First-principles data

Task: estimate the ωB97M-V//r2SCAN+rVV10 result for the reaction O-SiMe3* + Sn(NMe2)4 → O-Sn(NMe2)3* + SiMe3(NMe2) (inhibitor's displacement; following O-H* + SiMe3(NMe2) → O-SiMe3* + HNMe2; the grafted Si is bonded to one O of the surface) on hydroxylated (101) surface of α-cristobalite SiO2, 4.9 OH nm⁻², all single silanols (surface supercell of 1.63 nm²) (remark: not checked against measurements; includes a rearrangement after desorption).
Answer: E_des of the gaseous product -0.14 eV